{"compound": "(110) SrO/BaO superlattice in the rock-salt structure", "system": "alternating layers 2 and 2 cation planes thick, mechanically free", "method": "DFT-PBEsol", "remark": "not checked against measurements", "energy relative to 0.5 rock-salt SrO + 0.5 rock-salt BaO [meV per formula unit]": 39.0}